1. Fd-3m LaRu2(111)/Im-3m W(111) interface, coincidence cell 4: r²SCAN+rVV10 work of separation 4.16 J/m², minimum interfacial distance 2.48 Å, contact potential difference V_CPD -1.29 eV
2. Fm-3m Xe(110) covered by C2 Ni5Ge3(100): r²SCAN+rVV10 with HSE06 band edges (remark: this method failed a lab check: a barrier's change between two metals on one substrate) electron barrier height 3.52 eV, hole barrier height 3.45 eV
3. P-3m1 BaMg2Bi2(0001) covered by P4/mbm Hf3Si2(100): r²SCAN+rVV10 with HSE06 band edges (remark: this method failed a lab check: a barrier's change between two metals on one substrate) electron barrier height 0.124 eV
4. B2AsP in I-42d, #122: r²SCAN+rVV10 magnetic moment 0.00 μ_B/atom
5. Fm-3m Cu(100) on P4/nmm Ba2OTe(001): r²SCAN+rVV10 with HSE06 band edges (remark: this method failed a lab check: a barrier's change between two metals on one substrate) electron barrier height 0.361 eV, hole barrier height 2.06 eV
6. P6/mmm TaB2(10-12)/Pc Ag2ZnSiS4(010) interface: r²SCAN+rVV10 (remark: this method failed a lab check: work of separation) work of separation 1.87 J/m²
7. vertical SnS2/InSe heterostructure of monolayers: r²SCAN+rVV10 interlayer binding energy 11.8 meV/Å^2, d_interlayer 3.47 Å, interface dipole 0.00350 eV
8. CdSe/HgZnTe (Hg fraction 0.0625) on ZnTe(001): HSE06 with spin–orbit coupling conduction band step from CdSe to Hg0.0625Zn0.9375Te 1.22 eV, valence band step from Hg0.0625Zn0.9375Te to CdSe -0.824 eV, theoretical bandgap of CdSe 1.38 eV, theoretical bandgap of Hg0.0625Zn0.9375Te 1.77 eV